When AgNaO in F-43m ((001)-plane biaxial strain: -2%) is calculated with PET-MAD-S 1.6 (machine-learned potential), the frequency of the lowest Γ-point optical mode (negative values denote imaginary frequencies) is 148.1 cm^-1.
When L12-ordered Fe3Pt is calculated with PET-OMat-S (machine-learned potential), the frequency of the lowest Γ-point optical mode (negative values denote imaginary frequencies) is 132.1 cm^-1.
When SiO2 in I4_1/amd (under uniaxial strain of -0.8% in the [100] direction) is calculated with BKS (force field), the frequency of the lowest Γ-point optical mode (negative values denote imaginary frequencies) is 393.7 cm^-1.
When PbSbS2Br in C2/m ([100] axis strained by +2%, remaining dimensions unchanged) is calculated with DFT (PBEsol), the frequency of the lowest Γ-point optical mode (negative values denote imaginary frequencies) is 18.32 cm^-1, the direction-averaged optical dielectric constant is 10.24 and the direction-averaged n(0) is 3.200.
When ordered Mg0.625Cd0.375Se in P222 is calculated with PET-MAD-S 1.6 (machine-learned potential), the frequency of the lowest Γ-point optical mode (negative values denote imaginary frequencies) is 45.82 cm^-1.
We ran MACE-MPA-0 (machine-learned potential) on IrCo2Si6 in Immm and found that its frequency of the lowest Γ-point optical mode (negative values denote imaginary frequencies) is 95.32 cm^-1.
We ran DFT (PBE) on Zn2CaP2 in P-3m1 (cell parameters taken from CaZn2As2) and found that its frequency of the lowest Γ-point optical mode (negative values denote imaginary frequencies) is 88.65 cm^-1.
We ran MACE-MPA-0 (machine-learned potential) on Ta2LiKSe6 in R3 and found that its frequency of the lowest Γ-point optical mode (negative values denote imaginary frequencies) is 18.61 cm^-1.
When AlGa3In4N8 in P-4 is calculated with GFN1-xTB (tight binding), the frequency of the lowest Γ-point optical mode (negative values denote imaginary frequencies) is 73.38 cm^-1.
When SnPbSbCl in R3m (+2% (0001) biaxial strain, out-of-plane dimension fixed) is calculated with DFT (PBEsol), the frequency of the lowest Γ-point optical mode (negative values denote imaginary frequencies) is 45.01 cm^-1.
We ran GFN1-xTB (tight binding) on ordered Si0.5Ge0.5 in Pmma and found that its frequency of the lowest Γ-point optical mode (negative values denote imaginary frequencies) is 82.84 cm^-1.
We ran GFN1-xTB (tight binding) on AgCuCl2 in P3m1 (+1.2% biaxial strain in the (0001) plane) and found that its frequency of the lowest Γ-point optical mode (negative values denote imaginary frequencies) is 40.50 cm^-1.